DFT results

formula  space group  functional  cohesive energy E_coh [eV per atom]
ferberite (FeWO4)  P2/c  r2SCAN  6.04